Computed values

compound, symmetry, system, method, remark, γ_surf [J m-2]
AgInGeO4, I-4, "(100) surface, 8.1 Å film", SOGGA, doubtful: it includes the strain energy of another functional's geometry, 0.71
IrCo2Ga (110) surface, F-43m, 8.2 Å film, r²SCAN+rVV10, doubtful: it includes the strain energy of another functional's geometry, 2.11